1. bare TiN(100) slab, reaction [CH2O3S]H* + RuO4 → [CH2O3S]ORuO2(OH)* at a full inhibitor layer of methanesulfonic acid (bound by MeSO3H → CH3SO3* + ½ H2; 5.6 per nm²), surface cell area 1.78 nm², p = 10 Pa: transition-state theory on optB88-vdW//r2SCAN+rVV10 (remark: not checked against measurements; an unconfirmed saddle; its electronic state is in doubt; with estimated vibrations) log10(k_−1/s⁻¹) for the reverse step at 250 °C -3.3, log10 of the reaction probability per impingement at T = 250 °C -13.9
2. W (110), bare, reaction Hf(NMe2)4 → C8H23HfN4* + H* (by C-H scission; Hf(NMe2)4 = tetrakis(dimethylamido)hafnium) at a full inhibitor layer of butylsilane (bound by SiH3(nBu) → SiC4H11* + ½ H2; 4.7 per nm²), surface cell area 1.48 nm²: r2SCAN+rVV10 C–H distance between the reacting atoms in the transition state 1.96 Å, H–W distance between the reacting atoms in the transition state 1.94 Å, C–W distance between the reacting atoms in the transition state 3.83 Å
3. Ru(0001) surface with a full monolayer of hydrogen adsorbed at fcc sites, tetrakis(dimethylamido)hafnium adsorbed, surface cell area 1.01 nm², p = 10 Pa: transition-state theory on optB88-vdW//r2SCAN+rVV10 (remark: not checked against measurements; another reaction may be faster) base-10 logarithm of the equilibrium fractional coverage of the intact adsorbate at 250 °C, without reactions -5.6
4. Mo (110), bare, reaction Ru(tmm)(CO)3 → Ru(tmm)(CO)3* (between the inhibitors; Ru(tmm)(CO)3 = tricarbonyl(trimethylenemethane)ruthenium) at a full inhibitor layer of (dimethylamino)trimethylsilane (bound by SiMe3(NMe2) → SiC5H14N* + ½ H2; 2.0 per nm²), surface cell area 1.54 nm², p = 10 Pa: transition-state theory on rev-vdW-DF2//r2SCAN+rVV10 (remark: not checked against measurements; from a constrained structure, not a true saddle; its electronic state is in doubt; the inhibitors move aside, over an unknown barrier; the top may be a constrained point on the way into the layer; with estimated vibrations) k<sub>B</sub> T² d ln k/dT for the reaction from the adsorbed state at 250 °C 0.44 eV, log10 k<sub>fwd</sub> (k<sub>fwd</sub> in s⁻¹, adsorbed reactant) at 250 °C 6.7
5. amorphous HfO2 with 6.7 F per nm², MoO2Cl2 adsorbed on a full inhibitor layer of butanethiol (bound by BuSH + F* → C4H9S* + HF; 4.2 per nm²), 1.19 nm² cell, gas at 10 Pa: transition-state theory on rev-vdW-DF2//r2SCAN+rVV10 (remark: not checked against measurements; one patch of a glass that a learned potential made; the slab has a lower form; with estimated vibrations) base-10 logarithm of the equilibrium fractional coverage of the intact adsorbate at 400 °C, without reactions -8.1
6. Cu (110), bare, reaction Ru(tmm)(CO)3 → Ru(tmm)(CO)2* + CO* (Ru(tmm)(CO)3 = tricarbonyl(trimethylenemethane)ruthenium), surface cell area 1.08 nm²: r2SCAN+rVV10 d<sub>TS</sub>(Ru–C) of the bond cleaved in the reaction 2.78 Å, lower limit of the transition-state imaginary frequency 110 cm-1
7. a-SiO<sub>2</sub> (4.1 OH/nm²), reaction O-[C3H9Si]* + Ni(dmap)2 → O-Ni(dmap)* + [C3H9Si]dmap (Ni(dmap)2 = bis(1-dimethylamino-2-propoxo)nickel) at a full inhibitor layer of (dimethylamino)trimethylsilane (bound by SiMe3(NMe2) + H* → SiC3H9* + C2H7N; 2.8 per nm²), surface cell area 1.45 nm²: ωB97M-V//r2SCAN+rVV10 (remark: not checked against measurements; a higher saddle may lie on the way; crowded by its periodic images; one patch of a glass that a learned potential made; the slab has a lower form) barrier height measured from the adsorbed state 2.22 eV
8. amorphous Si<sub>3</sub>N<sub>4</sub>, surface groups: 4.3 NH<sub>2</sub>/nm² + 4.3 NH/nm², (cyclopentadienyl)tris(dimethylamido)hafnium adsorbed on a full inhibitor layer of octylphosphonic acid (bound by OctPO3H2 + NH2* → PC8H18O3* + NH3; 4.3 per nm²), surface cell area 1.16 nm², p = 10 Pa: transition-state theory on r2SCAN+rVV10 (remark: not checked against measurements; one patch of a glass that a learned potential made; the slab has a lower form; with estimated vibrations) base-10 logarithm of the equilibrium fractional coverage of the intact adsorbate at 250 °C, without reactions -10.4
9. hydroxylated h-La<sub>2</sub>O<sub>3</sub>(0001) with 10.0 OH nm⁻², reaction O-H* + HfCp(NMe2)3 → O-Hf(C5H5)(NMe2)2* + HNMe2 (HfCp(NMe2)3 = (cyclopentadienyl)tris(dimethylamido)hafnium), surface cell area 1.20 nm²: r2SCAN+rVV10 (remark: not checked against measurements; the slab has a lower form; the surface has many forms, and lower ones may exist) ΔE<sub>rxn</sub> (separated reactants → adsorbed products) -1.87 eV, overall energy change of reaction from isolated reactants to isolated products -1.76 eV, by-product desorption energy 0.11 eV